clean TiN(100) vs. amorphous Si3N4 (4.3 NH2/nm², 4.3 NH/nm²), initial uptake of tris(acetylacetonato)iridium with no inhibitor, under 10 Pa of precursor | transition-state theory on optB88-vdW//r2SCAN+rVV10 (no better than guessing on published processes) (remark: r2SCAN+rVV10 missed its lab check on sticking probabilities; first steps on ideal surfaces, not a film's selectivity; one patch of a glass that a learned potential made; the slab has a lower form; this approach missed its lab check on selectivity; uptake on TiN(100) may be too high) | log10 of the uptake rate on TiN(100) over that on Si3N4 (150 °C) 13.7 | log10 of the uptake rate on TiN(100) over that on Si3N4 (250 °C) 12.5 | log10 of the uptake rate on TiN(100) over that on Si3N4 (350 °C) 11.6